First-principles data

Q: What does r2SCANh give for LiCaP (P63/mmc, No. 194)?
A: The calculated direct gap Eg^dir is 2.48 eV and the calculated density is 2.24 g/cm^3.

Task: estimate the PBEsol result for alpha-quartz BeF2.
Answer: calculated direct gap Eg^dir 8.53 eV

Q: What does r²SCAN give for NaGdTe2 (R-3m)?
A: The calculated direct gap Eg^dir is 1.73 eV.

Q: What does rev-vdW-DF2 give for SCl8 (P1)?
A: The calculated direct gap Eg^dir is 2.23 eV.